formula, space group, case, functional, remark, result
w-InN, -, "phosphorus dopant on an indium site, direction-averaged, q = +2, n_def = 1e20 cm⁻³, carrier-phonon scattering not included", HSE06 (partly with r2SCAN force constants) + T-matrix and Boltzmann transport, the same calculation in r2SCAN missed its lab check on dopants that give free carriers; the defect's scattering is probably a little low, lattice thermal conductivity at 300 K (free paths limited by boundaries to 20 nm) 8.94 W/(m K); lattice thermal conductivity at 300 K (free paths limited by boundaries to 100 nm) 18.2 W/(m K); lattice thermal conductivity at 300 K (free paths limited by boundaries to 1000 nm) 35.2 W/(m K)
aqueous cleavage of the Si-O bond of Si(CH(CH3)2)(OH)2-OSiH3 (a cluster model of a low-k film or a silane's monolayer) by OH⁻, -, "3 additional explicit water molecules, 1 M etchant, associative mechanism", r2SCAN-D4/SMD//B3LYP-D4, this method missed its lab check; the change with temperature is unreliable, "log10 of the Eyring rate per bond in s⁻¹ (80 °C, 1 mol/L of etchant) 3.8"
amorphous InGaZnO4 with a low mass density of 5.53 g cm⁻³, -, "Ga atom (neighbours O at 1.81, 1.82 and 1.83 Å; nearest metal Ga at 2.64 Å; 2.44 Å from the defect) at an O vacancy holding one H (charge 0; as H on metal; the missing O was bonded to 1 In and 2 Ga; nearest metals Ga at 1.6 Å, In at 2.1 Å, Ga at 2.4 Å, In at 3.5 Å and Zn at 3.5 Å)", DFT (r2SCAN), a learned potential made the glass; this form is never the stable one in HSE06, net s spin on the atom (in its PAW sphere) 0.022 electrons; net p spin on the atom (in its PAW sphere) 0.058 electrons; net d spin on the atom (in its PAW sphere) 0.022 electrons
aq. reaction yielding BH2(NH2) + Si(OH)3(OP(O)(OH)2) from Si(OH)3(NHBH2) + H3PO4, -, "undissociated species, c = 1 mol/L, pure H2O as implicit solvent only", r2SCAN-D4/SMD//B3LYP-D4, checked against only a few measurements, Gibbs energy of reaction at 25 °C -52.1 kJ/mol
short-circuited metal-ferroelectric-metal capacitor of P4mm BaTiO3(001) with RuO2-terminated SrRuO3(001) as the metal, -, "17 cation planes thick, ending in BaO, cubic perovskite SrRuO3 strained to fit the film, abrupt single-domain model, with Pb in place of all the outermost cations at its top interface, polarized toward the top interface, planes counted from the interface that the polarization points away from", r2SCAN+rVV10, not checked against measurements, mean cation Bader charge in cation plane 1 1.57 e; mean cation Bader charge in cation plane 2 2.29 e; mean cation Bader charge in cation plane 3 1.56 e; mean cation Bader charge in cation plane 4 2.30 e; mean cation Bader charge in cation plane 5 1.56 e; mean cation Bader charge in cation plane 6 2.30 e
monoclinic HfO2, P21/c, "magnesium dopant on a hafnium site, defect charge -2, C1 point symmetry", RPBE at r2SCAN's lattice, -, mean distance from Mg to 2 O neighbours (for the defect's Mg) 2.049 Å
reaction Mo(CH2CHCH2)Cp(CO)2* + H* → Mo(CH2CHCH2)(CO)2* + CpH* on Mo(321), -, -, r2SCAN+rVV10//rev-vdW-DF2, this method puts whole depositions too far uphill, reaction energy (each species adsorbed separately) -0.51 eV
In at the coincidence interface of Cu(111) with O-terminated α-quartz SiO2(0001), -, "one solute atom per 0.66 nm², matched at 4:1 surface cells, rotated by 0°, SiO2 strained by 2.8% and 2.8%", RPBE, "the same calculation in r2SCAN missed its lab check; an idealized interface, with no sites tried inside the SiO2; the conductor would break within itself first; the bare oxygen-rich face may have a lower form", Rice-Wang change in the work of separation per solute atom (negative if embrittling) (solute on the Cu fracture surface) -0.59 eV
C, Fd-3m, "substitutional boron atom, q = -1", DFT (r2SCAN), -, displacement of B from the lattice site 0.00 Å
"ZrO2 (polar orthorhombic, Pca2_1) with Ge on 6.25% of cation sites, dopants filling adjacent cation planes in turn, the planes perpendicular to the orthorhombic c axis of the polar phase", -, "Zr30Ge2O64 cell at zero stress, coherent polarization reversal in which polar layers become spacers and vice versa", HSE06 on r2SCAN+rVV10 geometries, -, calculated band gap (at the transition state) 5.6 eV
a-SiO2 (4.1 OH/nm²), -, "reaction O-[C3H9Si]* + Mo(NtBu)2(NMe2)2 → O-Mo(NtBu)2(NMe2)* + [C3H9Si]NMe2 (Mo(NtBu)2(NMe2)2 = bis(tert-butylimido)bis(dimethylamido)molybdenum) at a full inhibitor layer of (dimethylamino)trimethylsilane (bound by SiMe3(NMe2) + H* → SiC3H9* + C2H7N; 2.8 per nm²), less one molecule per cell,, lateral cell area 1.45 nm², under 10 Pa of gas", transition-state theory on rev-vdW-DF2//r2SCAN+rVV10, not checked against measurements; an unconfirmed saddle; one patch of a glass that a learned potential made; the slab has a lower form; with estimated vibrations, log10 of the rate constant of the reaction from the adsorbed state in s⁻¹ (250 °C) -11.0
Si-terminated TiSi(210) (lattice constants b < c < a) with adsorbed CH3CH2CHC, -, -, optB88-vdW//rev-vdW-DF2, the same calculation in rev-vdW-DF2 missed its lab check, formation energy (against CH4(g) and H2(g)) 3.19 eV
TiAl3, I4/mmm, "interstitial chlorine (Cl(i)) diffusion, along [001], the slowest diffusion direction", r2SCAN+rVV10 + harmonic transition-state theory on rescaled r2SCAN geometries and vibrations, "not checked against measurements; most of the impurity would be trapped at vacancies, so a measured diffusivity would be lower", log10 of the diffusivity in m²/s (100 °C) -13.3; log10 of the diffusivity in m²/s (400 °C) -10.0; log10 of the diffusivity in m²/s (800 °C) -8.5; activation energy of diffusion (Arrhenius slope at 400 °C) 0.55 eV; log10 of the diffusion prefactor D0 in m²/s (400 °C) -5.9
the gas-phase dissociative electron attachment e⁻ + MoOCl(OH) → MoCl(OH)⁻ + O, -, -, PBE0-D3(BJ)//ωB97X-D3(BJ), not checked against measurements, thermochemical threshold energy at 0 K 5.00 eV
defect complex of an oxygen vacancy and an added sulfur atom near the a-SiO2/a-InGaZnO4 heterointerface (model 2), -, "d_int = 1.7 Å (in a-SiO2, from interface #1)", TASK, one site in one model; one charge is only metastable; the same calculation in HSE06 missed its lab check, transition level above valence band of amorphous InGaZnO4 (+1/0) -0.14 eV
β-Si3N4, -, "defect pair of an oxygen dopant on a nitrogen site and a phosphorus dopant on a silicon site, charge +1, spin 1/2, on the N site with 3 Si at a mean 1.73 Å, about Cs symmetry, nucleus: Si with 4 N at 1.70 to 1.78 Å, 2.89 Å from the atom with the most spin, mean of 2 alike", hybrid DFT (HSE06), this charge is never the stable one; the isotropic part lacks core polarization, principal ²⁹Si hyperfine value (smallest in size) 2.47 MHz; principal ²⁹Si hyperfine value (middle in size) 3.74 MHz; principal ²⁹Si hyperfine value (largest in size) 4.00 MHz